DFT results

At the r²SCAN level, Sn on Si's site at the Si core of the Frank partial of vacancy type in SiC in P63mc (4H polytype, Burgers vector 1/4[0001], line along ⟨11-20⟩, fault plane (0001), lowest core structure found, one defect per 12.3 Å of line) (remark: this method missed its lab check in Si) shows a defect–dislocation interaction energy, attraction counted as positive, Fermi energy 0.57 eV above the valence band edge of 1.38 eV and a defect–dislocation interaction energy, attraction counted as positive, Fermi energy 1.74 eV above the valence band edge of 1.38 eV.
At the HSE06 on r2SCAN geometries level, interstitial Li at the Ga core of the 90° Shockley partial in GaAs in F-43m (Burgers vector 1/6⟨112⟩, line along ⟨110⟩, glide plane (111), core structure: glide set, with the double-period reconstruction, one defect per 16.0 Å of line) (remark: the same calculation in r2SCAN missed its lab check in Si; includes the potential of a charged line, which depends on the cell) shows a defect–dislocation binding energy for q = +1, positive for attraction of 0.59 eV.
According to GGA-PBEsol, substitutional Cr (Al site) at the 1/2⟨110⟩ dislocation of 60° character in Al (aluminum) in Fm-3m (slip vector 1/2⟨110⟩ on (111), line sense along ⟨110⟩, one defect per 8.5 Å of dislocation length) (remark: the same calculation in r2SCAN missed its lab check) has a defect–dislocation binding energy, positive for attraction of 0.15 eV.
At the dielectric-dependent r2SCAN hybrid on r2SCAN geometries level, interstitial F at the Lomer edge dislocation in Ge in Fd-3m (Burgers vector 1/2⟨110⟩, line along ⟨110⟩, glide plane (001), core structure: 5/7 ring, one defect per 16.1 Å of line) (remark: the same calculation in r2SCAN missed its lab check in Si; an electronic state is unsure; the crystal between the cell's cores is strongly sheared) shows a defect–dislocation binding energy for q = +1, positive for attraction of 1.13 eV.